crystal  case  functional  remark  electron work function [eV]
HfVSe4  isolated sheet  DFT-HSE06  doubtful: this k-mesh is coarse for a metal  5.9
PbSnSe2Te  isolated sheet  rev-vdW-DF2  doubtful  5.6
iron(II) chromate (FeCrO4)  isolated sheet  DFT-PBE  -  7.0
ZrSeTe  isolated sheet, under an in-plane biaxial strain of +1.5%  DFT-PBE  doubtful  4.9
NbWS2Se2  sheet  DFT-PBE  doubtful  5.4
WReS4  isolated sheet  DFT-PBEsol  -  4.3
Ta3NbS8  sheet, +2% biaxial strain in its plane  DFT-PBEsol  -  6.1
WPI  sheet, -1.5% biaxial strain in its plane  DFT-PBE  doubtful  3.0
ZrVS4  sheet  DFT-PBE  -  5.8
HfNbSe4  isolated sheet, lattice parameters set to HfVSe4 values  DFT-PBEsol  -  5.0
iron(II) bromide (FeBr2)  isolated sheet, under an in-plane biaxial strain of +2%  DFT-PBEsol  -  5.2
NbSSe  sheet  DFT-PBEsol  doubtful  5.9